Calculated properties

## β-Si3N4 [P63/m], (0001) surface, 7.3 Å film
PBE results
electron affinity: 3.91 eV
experiment: Si3N4 (amorphous): electron affinity = 2.1 eV